First-principles data

ωB97M-V/C-PCM//B3LYP-D4 predicts that the aqueous cleavage of the Mo-O bond of MoO2(OH)-OMoO2OH (a cluster model of MoO3) by water (3 further explicit waters, in pure water, hydrolysis) (remark: this method missed its lab check; in ωB97M-V/SMD it lies below a neighboring minimum, so is no barrier from that side; includes the metal's uptake of water; the metal may hold too few waters; forms with a further bridge, which can be much lower, were left out) has a free energy barrier to Mo–O bond breaking measured from the isolated reactants at 25 °C of 14.9 kJ/mol.